A neutral yttrium vacancy in tetragonal YRuIn5 (space group P4/mmm) (supercell size: 28 atoms, reference: pure elements) was studied in GGA-PBEsol, where its E_f equals 2.85 eV. orthorhombic Mg2ZnHgSe2Te2 (space group Amm2) was studied in B1WC, where its energy relative to the composition-weighted average of Zn3HgSe2Te2 and Mg3HgSe2Te2 in their Amm2 forms equals 10.44 meV atom⁻¹. Oxygen on the sulfur site in tetragonal ZrS (zirconium monosulfide) (space group P4/nmm) (substitution level 1/16) was studied in r²SCAN, where its cell length a equals 3.572 Å, its c lattice constant equals 5.557 Å, its average distance from the dopant site to its 6 nearest neighbors equals 2.517 Å and its volumetric strain based on volume per atom equals -1.487 %. A neutral niobium-on-tantalum antisite defect (site 2 of 4) in orthorhombic Ta4NbWP6 (space group Imm2) (simulation box of 36 atoms) was studied in optPBE-vdW, where its average DOS within approximately ±0.4 eV of the Fermi level equals 0.246 states/eV per atom. monoclinic In3Ga2PAs4 (space group Cm) was studied in GGA-PBEsol, where its bulk modulus B0 equals 62 GPa. BaSrHf2O6 (space group Pm) was studied in r²SCAN, where its computed bandgap energy equals 4.01 eV. Within mBEEF, monoclinic Hf2Ti2Ni4SiGe3 (space group Cm) is found to have a computed bandgap energy of 0.68 eV. hexagonal SrMg6Zn4 (space group P-6m2) was studied in BEEF-vdW, where its cell volume per atom equals 22.1 Å3/atom. Within GGA-PBEsol, the (010) surface of Ca2MnO4 (space group Pbam) (4.6 Å film) is found to have a conduction band minimum below the vacuum level of 2.79 eV. Ni substituting for Cu in CuFeCoGe2 (space group P2/c) (1 in 6) was studied in SevenNet-l3i5 (machine-learned potential), where its ΔE_sub equals -0.35 eV. Within LDA, Ti3TlC (space group Pm-3m) is found to have an average DOS within approximately ±0.4 eV of the Fermi level of 0.749 states/eV per atom. The (001) surface of CdGeO3 (space group C2/c) (10.5 Å film) was studied in GGA-PBEsol, where its surface energy per unit area equals 0.84 J m-2.